We ran r2SCAN with semicore states on an O atom (bonded to 4 Zn at 1.92 to 2.00 Å) in amorphous In-Zn mixed oxide with a molar In-to-Zn ratio of 1:5 (sample 5, generated by quenching, no defect introduced) (remark: such values missed their lab check; a learned potential made the glass) and found that its ¹⁷O QCC (C_Q) is -1.56 MHz.
We ran r2SCAN with semicore states on an O atom (bonded to 3 In and 1 Ga at 2.00 to 2.24 Å) (the higher in coupling of 2 such) in amorphous In-Ga mixed oxide with a molar In-to-Ga ratio of 2:1 (sample 3, generated by quenching, no defect introduced) (remark: such values missed their lab check; a learned potential made the glass) and found that its ¹⁷O QCC (C_Q) is 2.21 MHz.
We ran LAK on r2SCAN geometries on an O atom (bonded to 1 In and 2 Ga at 1.87 to 2.16 Å) (the higher in coupling of 2 such) in amorphous In-Ga oxide (In:Ga = 1:5) (defect-free, quenched sample 7) (remark: such values missed their lab check; a learned potential made the glass) and found that its ¹⁷O QCC (C_Q) is 4.57 MHz.
When an O atom (bonded to 2 In, 1 Ga and 1 Zn; 3.08 Å from the defect) at an O vacancy holding one H (charge -1; as H on metal; the missing O was bonded to 3 In; nearest metals In at 1.7 Å, In at 1.7 Å, In at 2.2 Å, Zn at 3.1 Å and Zn at 3.3 Å) in amorphous InGaZnO4 of low density (4.75 g/cm³) is calculated with HSE06 on r2SCAN geometries (remark: such values missed their lab check; a learned potential made the glass; it may ionize in a larger cell; metals trap two of the electrons, and in HSE06 such forms are almost never as stable as charge +1; the sign means little, as η is near 1), the ¹⁷O QCC (C_Q) is -2.87 MHz.